Simulation summary

With r²SCAN+rVV10, we obtain for neutral v_As in osarsite (OsAsS) a change of the net moment by a vacancy of 0.98 μB.